{"formula": "AlPtNiMn", "sg": "F-43m", "xc": "r2SCAN", "remark": "elastically unstable", "elastic constant (C11) [GPa]": 115, "elastic constant (C12) [GPa]": 209, "elastic constant (C44) [GPa]": 106}